Calculated properties

Ag3Zn2Ga6 (space group R-3m) by r2SCAN -> density of states at the Fermi energy 0.30 per eV per atom
ZrHf2C2 (space group #166) by r2SCAN -> density of states at the Fermi energy 0.49 per eV per atom
NbBiSe (space group #12) by r2SCAN -> density of states at the Fermi energy 0.35 per eV per atom
Pd2BaSb (space group #59) by r²SCAN+rVV10 -> density of states at the Fermi energy 0.43 per eV per atom
HfMnCuSe4 (space group #74) by r2SCAN -> density of states at the Fermi energy 0.29 per eV per atom
Sn2TlBr6 (space group #12) by r²SCAN+rVV10 -> density of states at the Fermi energy 0.13 per eV per atom
Zn3IrNi4 (space group #51) by r2SCAN -> density of states at the Fermi energy 0.73 per eV per atom
GaCoFe2C (space group #12) by r2SCAN -> density of states at the Fermi energy 0.50 per eV per atom